crystal & symmetry & functional & result \\
\hline
Ba3CaO4 & Cmmm & B3LYP & calculated min. direct gap 3.605 eV \\
Co2 Cu2 Ni1 Ta1 & Imm2 & PBEsol+DMFT & max. long-lived d moment (PM state) 0.426 μB; highest instantaneous on-site magnetic moment of the d electrons 1.478 μB; quasiparticle mass enhancement factor m*/m$_{b}$ 1.664 \\